Computed values

Q: What does LC-ωPBE-D3(BJ)/SMD//B3LYP-D4 with no outer waters give for the aqueous equilibrium [Ru(H2O)6]²⁺ + C3H4N2 ⇌ [Ru(C3H4N2)(H2O)5]²⁺ + H2O (ligand, in any protonation state: pyrazole) (remark: the same calculation in ωB97M-V/SMD missed its lab check; the method's mean absolute error on like measurements is 8.8 log units)?
A: The common logarithm of the equilibrium binding constant at 25 °C is 9.7.

Q: What does r²SCAN-D4/SMD//B3LYP-D4 with 12 explicit outer waters give for the aqueous equilibrium [LaF4(H2O)3]⁻ + F⁻ ⇌ [LaF5(H2O)]²⁻ + 2 H2O (remark: the same calculation in ωB97M-V/SMD missed its lab check; the method's mean absolute error on like measurements is 1.9 log units)?
A: The common logarithm of the equilibrium binding constant at 25 °C is -5.6.

Q: What does PBE0-D3(BJ)/SMD//B3LYP-D4 with 12 explicit outer waters give for the complex formation equilibrium NH3 + [Sr(H2O)9]²⁺ ⇌ [Sr(NH3)(H2O)8]²⁺ + H2O in aqueous medium (remark: the same calculation in ωB97M-V/SMD missed its lab check; the method's mean absolute error on like measurements is 2.2 log units)?
A: The common logarithm of the equilibrium binding constant at 25 °C is 2.1.

Task: estimate the ωB97M-V/SMD//B3LYP-D4 with no outer waters result for the complexation equilibrium [Sn(H2O)5]²⁺ + CH2N5⁻ ⇌ [Sn(CH3N5)(OH)(H2O)2]⁺ + 2 H2O in water (ligand, in any protonation state: 5-aminotetrazolate) (remark: this method missed its lab check; the method's mean absolute error on like measurements is 8.1 log units).
Answer: common logarithm of the equilibrium binding constant at 25 °C 10.9 and standard reaction Gibbs energy at 25 °C -62.1 kJ mol⁻¹

Q: What does r²SCAN-D4/SMD//B3LYP-D4 with no outer waters give for the complexation reaction [Cd(H2O)7]²⁺ + Cl⁻ → [CdCl(H2O)5]⁺ + 2 H2O in water (remark: the same calculation in ωB97M-V/SMD missed its lab check; the method's mean absolute error on like measurements is 8.8 log units)?
A: The common logarithm of the equilibrium binding constant at 25 °C is 11.1.

Q: What does PBE0-D3(BJ)/SMD//B3LYP-D4 with 12 explicit outer waters give for the aqueous equilibrium [La(H2O)9]³⁺ + C2H4O7P2⁴⁻ ⇌ [La(C2H4O7P2)(H2O)5]⁻ + 4 H2O (ligand, in any protonation state: 1-hydroxyethane-1,1-diphosphonate) (remark: the same calculation in ωB97M-V/SMD missed its lab check; the method's mean absolute error on like measurements is 2.2 log units)?
A: The common logarithm of the equilibrium binding constant at 25 °C is 16.5.

Task: estimate the PBE0-D3(BJ)/SMD//B3LYP-D4 with no outer waters result for the reaction of [Fe(H2O)6]³⁺ with NO2⁻ in water to give [Fe(NO2)(H2O)5]²⁺ and H2O (ligand, in any protonation state: nitrite) (remark: the same calculation in ωB97M-V/SMD missed its lab check; the method's mean absolute error on like measurements is 8.8 log units).
Answer: common logarithm of the equilibrium binding constant at 25 °C 8.1

Task: estimate the r²SCAN-D4/SMD//B3LYP-D4 with 12 explicit outer waters result for the complex formation equilibrium C3H4N2 + [Cu(H2O)6]²⁺ ⇌ [Cu(C3H4N2)(H2O)5]²⁺ + H2O in aqueous medium (ligand, in any protonation state: pyrazole) (remark: the same calculation in ωB97M-V/SMD missed its lab check; the method's mean absolute error on like measurements is 1.9 log units).
Answer: common logarithm of the equilibrium binding constant at 25 °C 4.5

Task: estimate the r²SCAN-D4/SMD//B3LYP-D4 with no outer waters result for the ligand substitution reaction [In(H2O)6]³⁺ + NH2OH → [In(NH2OH)(H2O)5]³⁺ + H2O in water (ligand, in any protonation state: hydroxylamine) (remark: the same calculation in ωB97M-V/SMD missed its lab check; the method's mean absolute error on like measurements is 8.8 log units).
Answer: common logarithm of the equilibrium binding constant at 25 °C 4.3

Task: estimate the ωB97M-V/SMD//B3LYP-D4 with no outer waters result for the complexation equilibrium [Sn(H2O)5]²⁺ + C2H3O2⁻ ⇌ [Sn(C2H4O2)(OH)(H2O)2]⁺ + 2 H2O in water (ligand, in any protonation state: acetate) (remark: this method missed its lab check; the method's mean absolute error on like measurements is 8.1 log units).
Answer: common logarithm of the equilibrium binding constant at 25 °C 10.3 and standard reaction Gibbs energy at 25 °C -58.5 kJ mol⁻¹

Task: estimate the ωB97M-V/SMD//B3LYP-D4 with 12 explicit outer waters result for the aqueous-phase conversion of [CoCl5(H2O)]²⁻ to [CoCl6]³⁻ by uptake of Cl⁻ and loss of H2O (remark: this method missed its lab check; the method's mean absolute error on like measurements is 1.8 log units; a species may have a lower form; a closed shell was kept, though an open one is lower; a species often fell apart among outer waters).
Answer: common logarithm of the equilibrium binding constant at 25 °C -7.3 and standard reaction Gibbs energy at 25 °C 41.9 kJ mol⁻¹

Q: What does LC-ωPBE-D3(BJ)/SMD//B3LYP-D4 with no outer waters give for the ligand substitution reaction [Cr(H2O)6]³⁺ + C3H4N2 → [Cr(C3H4N2)(H2O)5]³⁺ + H2O in water (ligand, in any protonation state: imidazole) (remark: the same calculation in ωB97M-V/SMD missed its lab check; the method's mean absolute error on like measurements is 8.8 log units)?
A: The common logarithm of the equilibrium binding constant at 25 °C is 8.2.

Task: estimate the r²SCAN-D4/SMD//B3LYP-D4 with no outer waters result for the reaction of [Ga(H2O)6]³⁺ with CH2N5⁻ in water to give [Ga(CH3N5)(OH)(H2O)4]²⁺ and H2O (ligand, in any protonation state: 5-aminotetrazolate) (remark: the same calculation in ωB97M-V/SMD missed its lab check; the method's mean absolute error on like measurements is 8.8 log units).
Answer: common logarithm of the equilibrium binding constant at 25 °C 16.1

Q: What does ωB97M-V/SMD//B3LYP-D4 with no outer waters give for the aqueous equilibrium [FeCl5(H2O)]²⁻ + Cl⁻ ⇌ [FeCl6]³⁻ + H2O (remark: this method missed its lab check; the method's mean absolute error on like measurements is 8.1 log units)?
A: The common logarithm of the equilibrium binding constant at 25 °C is -4.5 and the standard reaction Gibbs energy at 25 °C is 25.6 kJ mol⁻¹.

Q: What does PBE0-D3(BJ)/SMD//B3LYP-D4 with no outer waters give for the ligand-exchange equilibrium [Ni(H2O)6]²⁺ + C2H6O2 ⇌ [Ni(C2H6O2)(H2O)4]²⁺ + 2 H2O in water (ligand, in any protonation state: ethylene glycol) (remark: the same calculation in ωB97M-V/SMD missed its lab check; the method's mean absolute error on like measurements is 8.8 log units)?
A: The common logarithm of the equilibrium binding constant at 25 °C is 0.9.

Q: What does LC-ωPBE-D3(BJ)/SMD//B3LYP-D4 with no outer waters give for the aqueous equilibrium [Au(H2O)2]⁺ + C2H3N3 ⇌ [Au(C2H3N3)(H2O)]⁺ + H2O (ligand, in any protonation state: 1,2,4-triazole) (remark: the same calculation in ωB97M-V/SMD missed its lab check; the method's mean absolute error on like measurements is 8.8 log units)?
A: The common logarithm of the equilibrium binding constant at 25 °C is 11.7.

Q: What does PBE0-D3(BJ)/SMD//B3LYP-D4 with no outer waters give for the reaction [HfF2(H2O)6]²⁺(aq) + F⁻(aq) ⇌ [HfF3(H2O)5]⁺(aq) + H2O (remark: the same calculation in ωB97M-V/SMD missed its lab check; the method's mean absolute error on like measurements is 8.8 log units; a structure keeps a stray imaginary mode)?
A: The common logarithm of the equilibrium binding constant at 25 °C is 23.5.

Q: What does PBE0-D3(BJ)/SMD//B3LYP-D4 with no outer waters give for the reaction [CoF4(H2O)2]⁻ + F⁻ ⇌ [CoF5(H2O)]²⁻ + H2O in aqueous solution (remark: the same calculation in ωB97M-V/SMD missed its lab check; the method's mean absolute error on like measurements is 8.8 log units; a species may have a lower form)?
A: The common logarithm of the equilibrium binding constant at 25 °C is 8.0.

Task: estimate the ωB97M-V/SMD//B3LYP-D4 with 12 explicit outer waters result for the formation of [In(C6H8N3O2)(H2O)3]²⁺ and 3 H2O from [In(H2O)6]³⁺ and C6H8N3O2⁻ in aqueous solution (ligand, in any protonation state: L-histidinate) (remark: this method missed its lab check; the method's mean absolute error on like measurements is 1.8 log units; a structure keeps a stray imaginary mode).
Answer: common logarithm of the equilibrium binding constant at 25 °C 13.0 and standard reaction Gibbs energy at 25 °C -74.5 kJ mol⁻¹

Q: What does r²SCAN-D4/SMD//B3LYP-D4 with no outer waters give for [ZrF(H2O)7]³⁺(aq) + F⁻(aq) ⇌ [ZrF2(H2O)6]²⁺(aq) + H2O (remark: the same calculation in ωB97M-V/SMD missed its lab check; the method's mean absolute error on like measurements is 8.8 log units)?
A: The common logarithm of the equilibrium binding constant at 25 °C is 28.7.

Task: estimate the r²SCAN-D4/SMD//B3LYP-D4 with 12 explicit outer waters result for the aqueous equilibrium [InF5(H2O)]²⁻ + F⁻ ⇌ [InF6]³⁻ + H2O (remark: the same calculation in ωB97M-V/SMD missed its lab check; the method's mean absolute error on like measurements is 1.9 log units).
Answer: common logarithm of the equilibrium binding constant at 25 °C -2.9

Q: What does ωB97M-V/SMD//B3LYP-D4 with no outer waters give for the reaction of the [Cu(H2O)4]⁺ cation with the C4H5NO4²⁻ dianion in water to produce [Cu(C4H5NO4)(H2O)]⁻ plus 3 H2O (ligand, in any protonation state: L-aspartate) (remark: this method missed its lab check; the method's mean absolute error on like measurements is 8.1 log units)?
A: The common logarithm of the equilibrium binding constant at 25 °C is 12.8 and the standard reaction Gibbs energy at 25 °C is -73.1 kJ mol⁻¹.

Q: What does PBE0-D3(BJ)/SMD//B3LYP-D4 with 12 explicit outer waters give for the aqueous equilibrium [Ce(H2O)8]³⁺ + NH3 ⇌ [Ce(NH3)(H2O)8]³⁺ (remark: the same calculation in ωB97M-V/SMD missed its lab check; the method's mean absolute error on like measurements is 2.2 log units)?
A: The common logarithm of the equilibrium binding constant at 25 °C is 1.6.

Task: estimate the ωB97M-V/C-PCM//B3LYP-D4 with no outer waters result for the reaction [Ag(H2O)5]⁺ + Cl⁻ ⇌ [AgCl(H2O)2] + 3 H2O in aqueous solution (remark: the same calculation in ωB97M-V/SMD missed its lab check; a structure keeps a stray imaginary mode).
Answer: common logarithm of the equilibrium binding constant at 25 °C 8.8